Simulation summary

With B2GP-PLYP-D3(BJ)//ωB97X-D3(BJ), we obtain for the dissociative (e,2e) ionization of gas-phase Rh(CO)3(NO) to NO⁺ and neutral Rh(CO)3 (remark: not checked against measurements) a 0 K thermochemical threshold energy of 11.66 eV.